Crystal & Symmetry & System & Theory & Remark & Result \\
\hline
hexagonal niobium nitride (NbN) & P6̄m2 & fluorine trapped by the niobium vacancy, F next to 2 Nb and 4 N, including the vacancy's formation, F taken from F2 gas, removed Nb referred to the pure element & PBEsol on rescaled r2SCAN geometries & not checked against measurements & solution energy (without zero-point energy) 1.64 eV; solution energy (with zero-point energy from r2SCAN) 1.69 eV \\
cubic ruthenium (Ru) & Fm3̄m & in uniaxial strain normal to (100), lateral lattice held & DFT (r2SCAN) & run without spin, though a magnetic state lies lower at the highest stress; past the first instability in r2SCAN & distance between the Ru-Ru neighbours that the load stretches most (at 9% tensile strain) 2.799 Å; distance between the Ru-Ru neighbours that the load stretches most (at 12% tensile strain) 2.841 Å; distance between the Ru-Ru neighbours that the load stretches most (at 15% tensile strain) 2.884 Å; distance between the Ru-Ru neighbours that the load stretches most (at 18% tensile strain) 2.927 Å; distance between the Ru-Ru neighbours that the load stretches most (at 21% tensile strain) 2.971 Å; distance between the Ru-Ru neighbours that the load stretches most (at 24% tensile strain) 3.015 Å \\
alpha-quartz SiO2 & P3221 & Al on Si's site next to Sn on Si's site, net spin 0 μB at charge -1 and 1 μB at charge -2 & hybrid DFT (HSE06) & the same atoms are lower as another defect; the pair isn't bound at some charges; such values missed their lab check & relaxation energy (charge -1, from the geometry of charge -2) 1.99 eV; Huang Rhys factor (charge -1, from the geometry of charge -2) 85; effective phonon energy (charge -1, along the -1/-2 configuration coordinate) 20 meV; effective phonon energy (charge -2, along the -1/-2 configuration coordinate) 26 meV; emission width at 0 K (hole capture at charge -2) 0.64 eV \\
CH₃CH(CH₃)NCHCHNC(CH₃)CH₃ on Al-terminated Ni₂Al₃(101̄1) & - & - & optB88-vdW//rev-vdW-DF2 & the same calculation in rev-vdW-DF2 missed its lab check & formation energy (against CH4(g), NH3(g) and H2(g)) 4.51 eV \\